According to PET-MAD-S 1.6 (machine-learned potential), orthorhombic PbSi$_3$C$_2$Ge$_2$ in Cmm2 (-1% uniaxial strain parallel to [001]) has a strain energy per atom of 0.472 meV atom⁻¹ and a uniaxial stress (tension positive) of -0.936 GPa. According to PBEsol, vacancy-ordered double perovskite Cs2TeCl6 in Fm-3m (-1.5% uniaxial strain along [110]) has a strain energy per atom of 0.385 meV atom⁻¹ and a uniaxial stress (tension positive) of -0.269 GPa. At the PET-MAD-S 1.6 (machine-learned potential) level, CaF2-type NiSi$_2$ (biaxially strained by +2% in the (001) plane) shows a strain energy per atom of 8.179 meV atom⁻¹ and a mean in-plane stress σ$_∥$ (positive = tensile) of 4.832 GPa. At the r2SCAN level, trigonal KRbAl$_2$Ge$_2$O$_8$ in P3 (biaxially strained by +2% in the (0001) plane) shows a strain energy per atom of 3.755 meV atom⁻¹ and a mean in-plane stress σ$_∥$ (positive = tensile) of 2.140 GPa.